Compound; Space group; Case; Method; Remark; Result
amorphous GaZnO_x (Ga/Zn = 1/1); -; "Zn atom (bonded to 4 O; 3.37 Å from the defect) at interstitial H (charge +1; as a hydroxyl; nearest metals Ga at 2.2 Å, Zn at 2.4 Å, Zn at 2.5 Å, Zn at 2.6 Å and Ga at 2.7 Å)"; DFT-r2SCAN; "not checked against measurements; a learned potential made the glass; without the cell's charged background, about 0.2 eV higher per unit of positive charge; with the core hole its sign may differ"; "initial-state Zn 1s binding-energy shift (relative to its element's mean in the defect-free film) 0.50 eV; initial-state Zn 1s binding-energy shift (relative to the same atom without the defect) -0.05 eV"
amorphous In-Zn oxide (In:Zn = 1:1); -; "Zn atom (bonded to 4 O; 2.52 Å from the defect) at interstitial H (charge -1; as a hydroxyl; nearest metals Zn at 2.5 Å, Zn at 2.5 Å, Zn at 2.6 Å, In at 2.6 Å and In at 2.6 Å)"; DFT-r2SCAN; "not checked against measurements; a learned potential made the glass; metals trap two of the electrons, and in HSE06 such forms are almost never as stable as charge +1; without the cell's charged background, about 0.2 eV higher per unit of positive charge; with the core hole its sign may differ"; "initial-state Zn 1s binding-energy shift (relative to its element's mean in the defect-free film) -0.19 eV; initial-state Zn 1s binding-energy shift (relative to the same atom without the defect) -0.02 eV"
amorphous mixed oxide of indium, gallium and zinc in the atomic proportions 2:1:1; -; In atom (bonded to 6 O at 2.10 to 2.47 Å), sample 7, generated by quenching, no defect introduced; r2SCAN with semicore states; "such values missed their lab check, which had only other elements; a learned potential made the glass"; quadrupole coupling C_Q of ¹¹⁵In 286 MHz
alpha-quartz GeO2; P3121; P on O's site, with the pure elements as reservoirs; DFT-HSE06; not checked against measurements; formation energy with Fermi level at valence band top (charge -1) 9.25 eV